Computed values

1. Rh(001) on top of ZrO2(−111) (baddeleyite structure): r2SCAN+rVV10 interlayer distance at the interface 1.52 Å
2. Cu3Au(111) on top of TiO2(110) (rutile structure): r2SCAN+rVV10 interlayer distance at the interface 1.82 Å
3. Pd(111) on top of Ti5Si3(10−10) (Mn5Si3 type): r2SCAN+rVV10 interlayer distance at the interface 1.73 Å
4. Al(001) on top of PdCoO2(01−12) (delafossite type): r2SCAN+rVV10 interlayer distance at the interface 1.48 Å
5. Co(0001) on top of AlN(11−20) (wurtzite type): r2SCAN+rVV10 interlayer distance at the interface 1.98 Å
6. Cu3Au(111) on top of LaAlO3(10−10) (rhombohedral perovskite type): r2SCAN+rVV10 interlayer distance at the interface 1.92 Å
7. Sc(0001) on BeO(10−10) (wurtzite structure): r2SCAN+rVV10 interlayer distance at the interface 2.21 Å
8. In(101) on top of MgF2(110) (rutile type): r2SCAN+rVV10 interlayer distance at the interface 2.46 Å
9. Ni(111) on ThO2(110) (fluorite structure): r2SCAN+rVV10 interlayer distance at the interface 2.17 Å
10. NiAl(110) on top of Cu2O(111) (cuprite type): r2SCAN+rVV10 interlayer distance at the interface 1.62 Å
11. Ir(001) on top of YF3(111) (β-YF3 type): r2SCAN+rVV10 interlayer distance at the interface 2.14 Å
12. Au(001) on top of HfO2(111) (baddeleyite structure): r2SCAN+rVV10 interlayer distance at the interface 2.03 Å
13. Au(111) on LiNbO3(11−20) (lithium niobate structure): r2SCAN+rVV10 interlayer distance at the interface 2.31 Å
14. Ta(110) on top of ZrO2-terminated BaZrO3(001) (cubic perovskite type): r2SCAN+rVV10 interlayer distance at the interface 2.10 Å
15. Ni(111) on top of Sc2O3(110) (bixbyite type): r2SCAN+rVV10 interlayer distance at the interface 1.74 Å
16. Hf(0001) on top of YF3(010) (β-YF3 type): r2SCAN+rVV10 interlayer distance at the interface 1.33 Å
17. Pt(111) on top of YPO4(100) (zircon type): r2SCAN+rVV10 interlayer distance at the interface 2.06 Å
18. Au(111) on top of MgWO4(010) (wolframite type): r2SCAN+rVV10 interlayer distance at the interface 2.72 Å
19. CuZn(110) on top of YF3(111) (β-YF3 type): r2SCAN+rVV10 interlayer distance at the interface 2.07 Å
20. TiAl(101) on top of SnO2(101) (rutile type): r2SCAN+rVV10 (remark: the interface didn't stay intact) interlayer distance at the interface 0.79 Å
21. Co(0001) on top of Mo2C(111) (ζ-Fe2N type): r2SCAN+rVV10 interlayer distance at the interface 1.11 Å
22. CuPd(110) on top of TaN(110) (rock salt structure): r2SCAN+rVV10 interlayer distance at the interface 2.01 Å
23. Au(001) on top of B2O3(01−11) (trigonal boria type): r2SCAN+rVV10 interlayer distance at the interface 2.71 Å
24. La(001) on top of YOF(0001) (rhombohedral oxyfluoride type): r2SCAN+rVV10 interlayer distance at the interface 2.39 Å